Hg4MgS4Se [No. 160]
functional: HISS
calculated min. direct gap: 1.166 eV
directional harmonic mean hole mass ⟨1/m_h*⟩⁻¹: 0.266 m₀

zinc-blende InP [F-43m], -1.5% biaxial strain in the (110) plane
functional: DFT-r2SCAN
calculated density: 4.796 g/cc
mean NN distance: 2.534 Å
shortest P–neighbor distance in the first coordination shell: 2.534 Å
distance from phosphorus to the furthest atom in its first coordination sphere: 2.548 Å
lattice strain perpendicular to the (110) planes: 1.078 %
expt.: unstrained InP (cubic -43m, F-43m): density = 4787 kg/m³, or 4.787 g/cm³

InPbI2Br [No. 8]
functional: r2SCAN+rVV10+SOC
calculated min. direct gap: 1.319 eV

Gd2Si2O7 [No. 12], pressure: 10 GPa
functional: DD-r2SCANH
net spin moment: 1.27 μ_B/atom

PbMoSe4 [No. 88]
functional: GW (G₀W₀@HSE06)
calculated band gap E_g: 0.88 eV

VSb2 [No. 140], -3% biaxial strain in (110), no Poisson relaxation
functional: PET-OMat-S (machine-learned potential)
E_strained − E_unstrained: 27.08 meV per atom
avg. in-plane stress (+ = tension): -8.007 GPa

3R-CuGaO2
functional: DFT (LDA)
remark: doubtful: it includes the strain energy of another functional's geometry
ΔE_f: -1.53 eV atom⁻¹

V3Se [Pm-3n]
functional: PBEsol+DMFT
max. long-lived d moment (PM state): 0.121 μ_B
max. instantaneous d moment: 1.852 μ_B
quasiparticle mass enhancement factor m*/m_b: 1.232

V2WGe2Si4 [No. 21]
functional: PET-MAD-S 1.6 (machine-learned potential)
compression modulus: 175 GPa

antifluorite Mg2Si, +1.2% uniaxial strain parallel to [001]
functional: r2SCAN+rVV10
E_strained − E_unstrained: 1.136 meV per atom
uniaxial stress σ (positive in tension): 1.445 GPa

Ga2AlP2N [No. 8]
functional: DFT-PBEsol
directional harmonic mean hole mass ⟨1/m_h*⟩⁻¹: 0.484 m₀
arithmetic mean of the Voigt and Reuss shear moduli: 59.80 GPa
E_VRH: 150.8 GPa
Poisson's ratio (Voigt–Reuss–Hill average): 0.261
empirically predicted hardness H_V: 9.030 GPa

Mg3Hg2ZnTe6 [No. 156]
functional: DFT-HSE06
calculated band gap E_g: 1.00 eV

Hf2ZrNi4Sb4 [I-42m]
functional: DFT-PBEsol
average electron effective mass: 1.11 m₀

ReMo3Se8 [No. 187]
functional: r2SCAN+D3(BJ)
calculated density: 7.494 g/cc
mean NN distance: 2.521 Å
lattice parameter along the a axis: 3.312 Å
cell length c: 25.80 Å
average distance from the Re site to its 6 nearest neighbors: 2.502 Å

PdPt2As2 [No. 166]
functional: DFT-PBEsol
remark: without LO-TO splitting
top zone-centre optical mode: 214 cm^-1

TlGaO2Cl2 [No. 15]
functional: HSE06+D3(BJ)
arithmetic mean of the Voigt and Reuss shear moduli: 21.52 GPa
E_VRH: 54.96 GPa
highest zone-center phonon frequency of the computed cell: 712.0 cm^-1
ΔH_mix relative to TlOCl (Pmmn) and GaOCl (Pmmn): 9.744 meV per atom
Poisson's ratio (Voigt–Reuss–Hill average): 0.277

Cr3WSb8 [No. 89]
functional: PBEsol+DMFT
max. long-lived d moment (PM state): 4.010 μ_B
max. instantaneous d moment: 4.152 μ_B

Zr2CuSn [No. 123]
functional: HSE12s
c13: 96.94 GPa
c33: 151.0 GPa
c44: 83.44 GPa
Poisson's ratio (Voigt–Reuss–Hill average): 0.333
polycrystalline longitudinal sound velocity: 4.627 km/s
polycrystalline shear wave velocity: 2.313 km/s

Fr2KScI6 [No. 225]
functional: DFT-PBEsol
calculated band gap E_g: 2.36 eV

GaAl3N4 [P-43m], at 5 GPa
functional: DFT-r2SCAN
remark: without LO-TO splitting
top zone-centre optical mode: 745 cm^-1

CdMg2STe2 [No. 21]
functional: DFT-r2SCAN
V/N: 27.1 Å³ per atom

CuGe2P3 [Imm2]
functional: DFT-HSE06
remark: doubtful
calculated min. direct gap: 0.643 eV
expt.: CuGe2P3 (E1, F-43m): optical gap = 0.9 eV (powder, 300 K, diffuse reflection)

Sn4SSeTe2 [No. 166], pressure: 1.5 GPa
functional: PET-MAD-S 1.6 (machine-learned potential)
V/N: 28.2 Å³ per atom

AgHg2AlSe3S [No. 8]
functional: PET-OMat-S+D3(BJ) (machine-learned potential)
compression modulus: 50 GPa